Computed values

We ran r²SCAN+rVV10 on tetragonal Ni6InTe2 [I4mm] and found that its ΔHf is -0.1 eV per atom.

We ran DFT-PBE on cubic BaAuBi [F-43m] and found that its ΔHf is -0.7 eV per atom.

We ran DFT (r2SCAN) on cubic La2CrH6 [Fm-3m] and found that its ΔHf is -0.5 eV per atom.

When hexagonal SrCuSi [P63/mmc] is calculated with DFT-PBEsol, the ΔHf is -0.3 eV per atom.

We ran DFT (r2SCAN) on hexagonal HoPdIn [P-62m] and found that its ΔHf is -0.9 eV per atom.

When HfNBr [Pmmn] is calculated with r²SCAN+D4, the ΔHf is -1.9 eV per atom.

We ran DFT (r2SCAN) on post-perovskite CaPtO3 and found that its ΔHf is -1.8 eV per atom.

When triclinic BaAg4S3 [P1] is calculated with r²SCAN+rVV10, the ΔHf is -0.7 eV per atom.